Ni3AgIn5 (space group I-4m2); PET-OMat-S (machine-learned potential); formation energy per atom -0.05 eV/atom
AsCI (space group Pmmn, no. 59); PET-OMat-S+D3(BJ) (machine-learned potential); formation energy per atom 1.07 eV/atom
Sn2GePb5 (space group Amm2); PBEsol; formation energy per atom 0.26 eV/atom
HfMo$_4$N$_2$Si (space group P$\bar{6}$m2, no. 187); HSE06; formation energy per atom -0.05 eV/atom
Ca$_4$S$_5$Zn (space group R$\bar{3}$m, no. 166); PET-MAD-S 1.6 (machine-learned potential); formation energy per atom -2.10 eV/atom
Cu2InBi3 (space group Amm2); PBEsol; formation energy per atom 0.18 eV/atom
HfSiO4 (space group P-4m2); MS2 (remark: doubtful: it includes the strain energy of another functional's geometry); formation energy per atom -2.56 eV/atom; vs observed: HfSiO4 (hafnon (zircon structure), I41/amd): formation enthalpy -2050.6 kJ/mol (298 K, drop solution calorimetry)
Se$_8$Ti$_3$Zr (space group R$\bar{3}$m, no. 166); SevenNet-l3i5 (machine-learned potential) (remark: doubtful: it includes the strain energy of another functional's geometry); formation energy per atom -1.16 eV/atom
Al$_7$Co$_2$Cu$_2$ (space group C2/m, no. 12); MACE-MPA-0 (machine-learned potential); formation energy per atom -0.30 eV/atom
HNbS$_2$ (space group R3m, no. 160); LDA; formation energy per atom -1.07 eV/atom
CoFe$_{14}$Mn (space group Cmmm, no. 65); PET-OMat-S (machine-learned potential); formation energy per atom 0.01 eV/atom
Co$_5$Ru (space group P$\bar{6}$2m, no. 189); PBEsol; formation energy per atom 0.09 eV/atom